With PBE+U, we obtain for GdNi2Ga2Al in P6/mmm, #191 a lattice constant a of 9.051 Å and a lattice constant c of 4.074 Å.

With revPBE, we obtain for Pb3HfZrTiO9 in P3m1, #156 ((0001) in-plane biaxial strain of +1%) a volume of 14.5 Å³/atom.

With MACE-MPA-0 (machine-learned potential), we obtain for Ba2Sn3 in Immm, #71 a shear modulus (Hill average) of 13.10 GPa, a Young's modulus (Hill average) of 34.23 GPa, a Poisson's ratio (Hill average) of 0.306, a longitudinal speed of sound in a polycrystal of 2.844 km/s, a transverse speed of sound in a polycrystal of 1.503 km/s and an elastic Debye temperature of 151.3 K.

With SevenNet-l3i5 (machine-learned potential), we obtain for Cu3Te2Se in P-6m2, #187 (remark: without LO-TO splitting) a highest zone-center phonon of 219 cm-1.